PBEsol ΔSCF on r2SCAN+rVV10 geometries run on α-cristobalite SiO2(101) with 4.9 single silanols per nm², C atom (in a molecule with no bond to the surface; bonded to 3 H and N; one of 6 alike) of intact adsorbed HfCp(NMe2)3, coverage 0.61 per nm² (remark: its lab check passed, but had no case like this) finished: core-level C 1s binding energy (from the vacuum level of the adsorbate-free surface, calibrated to one measured line) = 291.34 eV
HSE06 ΔSCF on r2SCAN+rVV10 geometries run on bare non-crystalline InGaZnO4, C atom (bonded to 3 H and C) of intact adsorbed EtSH, 0.86 nm⁻² coverage (remark: its lab check passed, but had no case like this; one small patch, and a learned potential made the glass; at best metastable, as a reacted form is lower) finished: core-level C 1s binding energy (from the vacuum level of the adsorbate-free surface, calibrated to one measured line) = 290.59 eV
RPBE ΔSCF on r2SCAN+rVV10 geometries run on bare Mo(110), C atom (bonded to 3 H and N, and to Mo of the surface) of intact adsorbed Ta(NMe2)5, coverage 0.89 per nm² (remark: its lab check passed, but had no case like this; partly dissociated, with a bond stretched by over 18%; at best metastable, as a reacted form is lower) finished: core-level C 1s binding energy (from the Fermi level, calibrated to one measured line) = 285.38 eV
PBEsol ΔSCF on r2SCAN+rVV10 geometries run on 2×1-reconstructed Si(100) slab with both atoms of every dimer singly H-terminated, C atom (in C3H8N; bonded to 3 H and C) of the adsorbed product of the step Si-H* + Hf(NEtMe)4 → Si-NEtMe* + HfH(NEtMe)3, 0.85 nm⁻² coverage (remark: the product may have lower forms) finished: core-level C 1s binding energy (from the vacuum level of the adsorbate-free surface, calibrated to one measured line) = 289.48 eV
RPBE ΔSCF on r2SCAN+rVV10 geometries run on bare C54-phase TiSi2(001), C atom (in C4H10N; bonded to 2 H, N and C; one of 2 alike) of reacted Ta(NtBu)(NEt2)3 (split into C12H29N3Ta (on Si and Ti) and C4H10N (on Si and Ti)), 0.64 nm⁻² coverage (remark: its lab check passed, but had no case like this; the thin slab distorts; the surface is metastable, as it has a lower form; other products may be lower) finished: core-level C 1s binding energy (from the Fermi level, calibrated to one measured line) = 285.71 eV
PBEsol ΔSCF on r2SCAN+rVV10 geometries run on adsorbate-free Ru(0001), C atom (in C2H5Ga; bonded to 2 H, C and Ga) of reacted GaEt3 (split into C2H5Ga (on Ru) and 2 × C2H5 (on Ru)), 0.99 nm⁻² coverage (remark: its lab check passed, but had no case like this; other products may be lower) finished: core-level C 1s binding energy (from the Fermi level, calibrated to one measured line) = 283.88 eV
PBEsol ΔSCF on r2SCAN+rVV10 geometries run on amorphous Al2O3 surface at a coverage of 7.2 OH per nm², C atom (bonded to 2 H and 2 C) of intact adsorbed Si(nPr)Cl3, 0.90 nm⁻² coverage (remark: its lab check passed, but had no case like this; one small patch, and a learned potential made the glass; the surface is metastable, as it has a lower form; at best metastable, as a reacted form is lower; a bond of the surface opens) finished: core-level C 1s binding energy (from the vacuum level of the adsorbate-free surface, calibrated to one measured line) = 290.01 eV
PBEsol ΔSCF on r2SCAN+rVV10 geometries run on bare Ir(111), C atom (in C14H17Ru; bonded to 3 H and C) of the adsorbed product of the step Ru(EtCp)2 → C14H17Ru* + H* (Ru(EtCp)2 dissociates at a C-H bond of an ethyl's CH3), coverage 0.98 per nm² (remark: its lab check passed, but had no case like this; the product may have lower forms) finished: core-level C 1s binding energy (from the Fermi level, calibrated to one measured line) = 284.45 eV
PBEsol ΔSCF on r2SCAN+rVV10 geometries run on hydroxylated wurtzite ZnO(0001) (5.6 bridging OH/nm²), C atom (in C5H7O2; bonded to O and 2 C; one of 2 alike) of reacted acetylacetone (enol) (split into C5H7O2 (on Zn) and H (on O)), 0.92 nm⁻² coverage (remark: the slab has an unscreened polarization field; the slab's own field lowers the top's lines by roughly 0.2 eV against the substrate's; other products may be lower; less sure, as electrons probably drifted into a level that the hole pulls down) finished: core-level C 1s binding energy (from the vacuum level of the adsorbate-free surface, calibrated to one measured line) = 290.33 eV
PBEsol ΔSCF on r2SCAN+rVV10 geometries run on amorphous HfO2 surface at a coverage of 6.7 OH per nm², C atom (bonded to 2 H, N and C; one of 2 alike) of intact adsorbed trimethyl(pyrrolidino)silane, 0.84 nm⁻² coverage (remark: its lab check passed, but had no case like this; one small patch, and a learned potential made the glass) finished: core-level C 1s binding energy (from the vacuum level of the adsorbate-free surface, calibrated to one measured line) = 289.86 eV
PBEsol ΔSCF on r2SCAN+rVV10 geometries run on adsorbate-free Rh(111), C atom (bonded to 3 H and C; one of 2 alike) of intact adsorbed Ru(EtCp)2, 1.01 nm⁻² coverage (remark: its lab check passed, but had no case like this; partly dissociated, with a bond stretched by over 18%) finished: core-level C 1s binding energy (from the Fermi level, calibrated to one measured line) = 284.26 eV